Simulation summary

With DFT-r2SCAN, we obtain for Hf$_6$InN$_3$ (P2$_1$/m) a ρ of 12.76 g cm⁻³, a decomposition energy (negative if stable) of 85 meV per atom, an atomisation energy per atom of 6.69 eV atom⁻¹ and a density of states at the Fermi energy of 0.46 per eV per atom.

Calculations on AlInSb$_2$ (P-4m2) with DFT-r2SCAN yield a ρ of 4.98 g cm⁻³, a decomposition energy (negative if stable) of 9 meV per atom and an atomisation energy per atom of 3.02 eV atom⁻¹.

With r2SCAN+rVV10, we obtain for Mn$_5$GeSi$_2$ (Cmcm) a ρ of 6.48 g cm⁻³, a decomposition energy (negative if stable) of 4 meV per atom, an atomisation energy per atom of 4.21 eV atom⁻¹ and a density of states at the Fermi energy of 0.33 per eV per atom.

Calculations on InZnAgTe$_3$ (I-42d) with r2SCAN+rVV10 yield a ρ of 5.86 g cm⁻³, a decomposition energy (negative if stable) of 10 meV per atom and an atomisation energy per atom of 2.87 eV atom⁻¹.

With DFT-r2SCAN, we obtain for VSr$_2$Cl$_6$ (P2$_1$/c) a ρ of 3.20 g cm⁻³, a decomposition energy (negative if stable) of 2 meV per atom and an atomisation energy per atom of 4.26 eV atom⁻¹.

Calculations on BiS2 (C2/m) with r2SCAN+rVV10 yield a ρ of 6.29 g cm⁻³, a decomposition energy (negative if stable) of 10 meV per atom and an atomisation energy per atom of 3.24 eV atom⁻¹.

With DFT-r2SCAN, we obtain for HfTl$_2$Te$_3$ (P2$_1$/m) a ρ of 7.85 g cm⁻³, a decomposition energy (negative if stable) of -5 meV per atom and an atomisation energy per atom of 3.58 eV atom⁻¹.

Calculations on Zr$_{15}$ScSi$_{16}$ (Cm) with DFT-r2SCAN yield a ρ of 5.47 g cm⁻³, a decomposition energy (negative if stable) of 2 meV per atom, an atomisation energy per atom of 6.10 eV atom⁻¹ and a density of states at the Fermi energy of 0.26 per eV per atom.

With DFT-r2SCAN, we obtain for AlBa$_3$As$_3$ (Cmce) a ρ of 4.78 g cm⁻³, a decomposition energy (negative if stable) of -46 meV per atom and an atomisation energy per atom of 3.90 eV atom⁻¹. When it is measured, the density is 4.87 g/cm³ (orthorhombic, 200 K, from X-ray cell).

Calculations on HfK$_4$S$_4$ (P4$_2$/nmc) with r2SCAN+rVV10 yield a ρ of 2.80 g cm⁻³, a decomposition energy (negative if stable) of 11 meV per atom and an atomisation energy per atom of 4.12 eV atom⁻¹.

With r2SCAN+rVV10, we obtain for CsDyW2O8 (P2/c) a ρ of 6.92 g cm⁻³ and a decomposition energy (negative if stable) of 12 meV per atom.

Calculations on α-titanium with r2SCAN+rVV10 yield a ρ of 4.63 g cm⁻³, an atomisation energy per atom of 4.90 eV atom⁻¹ and a density of states at the Fermi energy of 0.803 per eV per atom. Measurements on Ti (P63/mmc) find a density of 4.51 g/cm³ (hex) and a cohesive energy of 4.85 eV per atom (α (hcp)).

With DFT-r2SCAN, we obtain for Ga$_3$PdZr$_2$ (Cm) a ρ of 7.89 g cm⁻³, a decomposition energy (negative if stable) of 14 meV per atom, an atomisation energy per atom of 4.72 eV atom⁻¹ and a density of states at the Fermi energy of 0.43 per eV per atom.

Calculations on ScSeS (P-1) with DFT-r2SCAN yield a ρ of 4.02 g cm⁻³, a decomposition energy (negative if stable) of 67 meV per atom and an atomisation energy per atom of 4.87 eV atom⁻¹.

With r2SCAN+U, we obtain for W$_{16}$Sr$_7$AsO$_{48}$ (P1) a ρ of 7.07 g cm⁻³ and a decomposition energy (negative if stable) of 122 meV per atom.

Calculations on Ba3NiRu2O9 (P63/mmc) with DFT-r2SCAN yield a ρ of 6.73 g cm⁻³, a decomposition energy (negative if stable) of -63 meV per atom and an atomisation energy per atom of 5.34 eV atom⁻¹.

With r2SCAN+rVV10, we obtain for Tb$_5$SiTe$_4$ (I4/m) a ρ of 7.83 g cm⁻³, a decomposition energy (negative if stable) of 16 meV per atom and a density of states at the Fermi energy of 0.45 per eV per atom.

With DFT (LDA), we obtain for IrNbGe (Pnma) a ρ of 13.13 g cm⁻³, a decomposition energy (negative if stable) of 35 meV per atom and a density of states at the Fermi energy of 0.23 per eV per atom.

With DFT-r2SCAN, we obtain for barium disilicate (BaSi$_2$O$_5$) (Pnma) (nonmagnetic calculation) a ρ of 3.76 g cm⁻³ and an atomisation energy per atom of 6.37 eV atom⁻¹. As measured, BaSi2O5 (Pnma) has a density of 3.73 g/cm³ (given as specific gravity).

Calculations on Ti$_2$Fe$_4$O$_9$ (P1) with r2SCAN+U yield a ρ of 4.90 g cm⁻³ and a decomposition energy (negative if stable) of 7 meV per atom.

Calculations on AlPt$_8$ (I4/mmm) with DFT-r2SCAN yield a ρ of 19.49 g cm⁻³, a decomposition energy (negative if stable) of -13 meV per atom, an atomisation energy per atom of 5.79 eV atom⁻¹ and a density of states at the Fermi energy of 0.96 per eV per atom.

With DFT-r2SCAN, we obtain for arsenopyrite (iron arsenic sulfide) a ρ of 6.34 g cm⁻³, a decomposition energy (negative if stable) of 4 meV per atom and an atomisation energy per atom of 3.85 eV atom⁻¹. When FeAsS (P21/c) is measured, the density is 6.162 g/cm³ (arsenopyrite, X-ray density).

With DFT-r2SCAN, we obtain for titanium dioxide-B a ρ of 3.72 g cm⁻³, a decomposition energy (negative if stable) of -149 meV per atom and an atomisation energy per atom of 6.78 eV atom⁻¹. As measured, it has a density of 3.73 g/cm³ (TiO2(B), monoclinic). As measured, TiO2 (tetragonal) has a cohesive energy of 1905 kJ/mol (atomization energy at 0 K).

With DFT-r2SCAN, we obtain for Lu$_3$C$_2$Sb (P6$_3$/mmc) a ρ of 10.03 g cm⁻³, a decomposition energy (negative if stable) of 66 meV per atom, an atomisation energy per atom of 5.81 eV atom⁻¹ and a density of states at the Fermi energy of 0.44 per eV per atom.